DFT results

Task: estimate the DFT (r2SCAN) result for orthorhombic PtRhRuTa (space group Pmmm).
Answer: ρλ along the worst axis 13.4 ×10⁻¹⁶ Ω m²

Q: What does DFT (r2SCAN) give for Ag4Zn (space group R-3m)?
A: The ρλ along the worst axis is 10.1 ×10⁻¹⁶ Ω m².

Q: What does DFT (r2SCAN) give for orthorhombic Ag₂PtCa₅ (space group Pbam)?
A: The ρλ along the worst axis is 30.0 ×10⁻¹⁶ Ω m².

Q: What does DFT (r2SCAN) give for orthorhombic Ir₃B₂ (space group Fdd2)?
A: The ρλ along the worst axis is 14.9 ×10⁻¹⁶ Ω m².

Q: What does r2SCAN+rVV10 give for tetragonal RhRb₄SbBr₁₂ (space group P4/mmm)?
A: The ρλ along the worst axis is 423 ×10⁻¹⁶ Ω m².

Task: estimate the DFT (r2SCAN) result for C14 Laves phase Cd₂Ca.
Answer: ρλ along the worst axis 19.3 ×10⁻¹⁶ Ω m²

Task: estimate the DFT (r2SCAN) result for rhombohedral Ga₂Au₂Mg₂Ba (space group R3̄m).
Answer: ρλ along the worst axis 40.3 ×10⁻¹⁶ Ω m²

Task: estimate the DFT (r2SCAN) result for Ag4Al5 (space group Cm).
Answer: ρλ along the worst axis 13.3 ×10⁻¹⁶ Ω m²

Task: estimate the DFT (r2SCAN) result for orthorhombic Zn₄Ag₂Mn (space group Cmmm).
Answer: ρλ along the worst axis 11.3 ×10⁻¹⁶ Ω m² and current spin polarisation P 41 %

Task: estimate the DFT (r2SCAN) result for orthorhombic NiMgP (space group Pnma).
Answer: ρλ along the worst axis 37.8 ×10⁻¹⁶ Ω m²

Q: What does DFT (r2SCAN) give for tetragonal Cu₂Pd₉Sc (space group P4/mmm)?
A: The ρλ along the worst axis is 13.9 ×10⁻¹⁶ Ω m².

Task: estimate the DFT (r2SCAN) result for rhombohedral Al₆InAg₂Ca₃ (space group R3̄m).
Answer: ρλ along the worst axis 25.9 ×10⁻¹⁶ Ω m²